* Cu₂CdGeS₂Te₂ (space group C2, no. 5), Cl incorporated on the Te sublattice, 1 out of 8: DFT-r2SCAN theoretical maximum gap around the Fermi energy 0.488 eV, theoretical ε(lowest unoccupied) − ε(highest occupied) 0.000 eV
* GdYSc₂O₆ (space group Pmn2₁, no. 31): optB88-vdW+U net magnetic moment μ 0.70 μB/atom
* RhCo₃(311) (space group Pm3̄m, no. 221), film 5.4 angstroms in thickness: DFT-PBEsol nearest-neighbor distance averaged over all atoms 2.407 angstrom, distance between the top and bottom atomic planes of the slab 4.225 angstrom, min. internuclear distance 2.343 angstrom
* Ga2S2Te (space group I41md): PBE0 theoretical maximum gap around the Fermi energy 3.785 eV, theoretical ε(lowest unoccupied) − ε(highest occupied) 3.785 eV
* ordered Cd₀.₇₅Hg₀.₂₅Te(112̄0) (space group P3m1, no. 156), film 4.6 angstroms in thickness: DFT-HSE06 theoretical minimum vertical band gap 2.794 eV; vs experimental value: Cd0.75Hg0.25Te (alloy, F-43m): optical gap = 1.15 eV (film, electrodeposited as x = 0.72, annealed at 300 C with Hg loss, optical absorption)
* NbTi₂Te₆ (space group C2/m, no. 12), atomically thin sheet, 1 ML: MS-PBEl (remark: doubtful: it includes the strain energy of another functional's geometry) ΔH_f -0.64 eV atom⁻¹
* ilmenite-type zinc metatitanate, Se incorporated on the Zn sublattice, 1 out of 8: DFT-HSE06 (remark: doubtful: it includes the strain energy of another functional's geometry) substitution energy E_sub 5.16 eV
* NiZn2Al6 (space group P31m), neutral Al vacancy (4-fold site), 27-atom cell: DFT-r2SCAN average DOS within approximately ±0.4 eV of the Fermi level 0.351 states/eV per atom
* IrO2 (space group Pa-3), N substituting for O, 1 in 16: DFT-PBEsol average DOS within approximately ±0.4 eV of the Fermi level 0.544 states/eV per atom
* Co3CSn (space group R-3m): PET-OMat-S (machine-learned potential) cell volume per atom 11.3 Å³/atom
* Rb2AgNbS4 (space group Fddd): HSE12 theoretical minimum vertical band gap 3.491 eV
* Pd₅AgAu₂ (space group Cmmm, no. 65): DFT-PBEsol average DOS within approximately ±0.4 eV of the Fermi level 1.165 states/eV per atom, polycrystalline shear modulus in the Voigt-Reuss-Hill approximation 52.17 GPa, E_Hill 143.1 GPa, highest Γ-point phonon frequency of the simulation cell 205.3 cm⁻¹, energy of mixing ΔE_mix (reference states: Pd₅Ag₃ and Pd₅Au₃, both in space group Cmmm) -9.683 meV per atom, Poisson's ratio from the Hill-averaged bulk and shear moduli 0.371
* Ti₃MoRh₂(110) (space group P4/mmm, no. 123), film 8.8 angstroms in thickness: DFT-HSE06 average DOS within approximately ±0.2 eV of the Fermi level 0.526 states/eV per atom
* SrCo₂Ga₂ (space group I4/mmm, no. 139), neutral Ga-site vacancy, 25-atom simulation cell, with respect to the elemental phases: DFT-HSE06 (remark: doubtful: it includes the strain energy of another functional's geometry) formation energy -4.55 eV
* CoCu₃ (space group C2/m, no. 12): DFT-HSE06 theoretical band gap 0.00 eV
* Cs₂RbMnO₄(100) (space group Imm2, no. 44), film 12.5 angstroms in thickness: HISS largest atomic spin magnetic moment 1.709 μ_B
* Pt₅S₄ (space group P2₁/c, no. 14): DFT-PBEsol ΔH_f -0.39 eV atom⁻¹
* rock-salt indium arsenide: optB88-vdW (remark: doubtful) average DOS within approximately ±0.4 eV of the Fermi level 0.456 states/eV per atom
* LaHfGe₃(112̄0) (space group P6₃/mmc, no. 194), film 9.6 angstroms in thickness: PET-MAD-S 1.6 (machine-learned potential) E_surf 1.30 J/m2
* Hf₂PdP₂(101̄0) (space group P6₃/mmc, no. 194), film 13.5 angstroms in thickness: DFT-r2SCAN nearest-neighbor distance averaged over all atoms 2.456 angstrom, distance between the top and bottom atomic planes of the slab 12.28 angstrom, min. internuclear distance 2.196 angstrom
* VMoRu(100) (space group P4/nmm, no. 129), film 12.1 angstroms in thickness: SOGGA average DOS within approximately ±0.2 eV of the Fermi level 0.948 states/eV per atom
* Rh2NiAl (space group Fm-3m), (110) surface, 6.2 Å film: DFT (LDA) (remark: doubtful: it includes the strain energy of another functional's geometry) E_surf 2.50 J/m2
* Ca₅SbP₂ (space group I4/mcm, no. 140), neutral Ca-site vacancy (3-fold site), 32-atom simulation cell, with respect to the elemental phases: PET-OMat-S (machine-learned potential) formation energy 1.89 eV
* Cu₂Sn₃, slab cut parallel to the (0001) plane, roughly 13 Å in thickness, outermost Sn sites occupied by Sb: DFT-PBEsol (remark: doubtful) vacuum work function 4.67 eV
* K2VBr6 (space group Fm-3m): PET-OMat-S (machine-learned potential) polycrystalline shear modulus in the Voigt-Reuss-Hill approximation 3.93 GPa, E_Hill 10.60 GPa, elastic stiffness constant C11 14.04 GPa, elastic stiffness constant C12 10.74 GPa, elastic stiffness constant C44 6.92 GPa, Poisson's ratio from the Hill-averaged bulk and shear moduli 0.351
* B11 TiAu, Re incorporated on the Ti sublattice, 1 out of 16: AM05 (remark: doubtful: it includes the strain energy of another functional's geometry) substitution energy E_sub 1.58 eV
* Co₃AuSn₂, slab cut parallel to the (101̄0) plane, ca. 11 Å thick, in the ordered crystal's own setting, outermost Sn sites occupied by In: DFT-HSE06 theoretical band gap 0.00 eV
* Ir2InO6 (space group P-31m), (11-20) surface, 5.1 Å film: DFT-r2SCAN (remark: doubtful: the reference from which the result counts may be unsound) E_surf 1.44 J/m2
* TaNbCSe₂ (space group P3m1, no. 156), atomically thin sheet, 2-layer: r2SCAN+D3(BJ) cleaving energy 0.55 J/m2
* BaCaZnIn (space group F4̄3m, no. 216): DFT-r2SCAN bulk modulus B 29 GPa
* ordered Mo₀.₅W₁.₅CrPdN (space group Fmmm, no. 69): OFR2 average DOS within approximately ±0.4 eV of the Fermi level 0.912 states/eV per atom
* VNbO₄(001) (space group C2/m, no. 12), film 6.2 angstroms in thickness: DFT-r2SCAN net magnetic moment μ 0.33 μB/atom